Computed values

crystal; space group; system; theory; result
LiSSbSe; Pm, monoclinic; under +3% shear between [001] and [010]; PBEsol; "ΔE vs. the undeformed cell 0.243 meV atom⁻¹; shear component of the stress tensor 0.159 GPa"
strontium scandate (SrSc2O4); Ama2, orthorhombic; (010)-plane biaxial strain: +1%; rigid-ion Morse (force field); "ΔE vs. the undeformed cell 0.936 meV atom⁻¹; average in-plane normal stress (+ tensile, − compressive) 0.812 GPa"